Computed values

VMn2Ir3Au2 intermetallic [#51] was studied in r2SCAN meta-GGA (remark: the magnetic order is undecided), where its site magnetic moment (max.) equals 3.99 Bohr magnetons, its spontaneous magnetization equals 0.00 T, its magnitude of the spin polarization at the Fermi level equals 0.00 % and its magnetic energy difference ΔE = E_other − E_FM (lowest-energy other order) equals -107 meV per magnetic atom.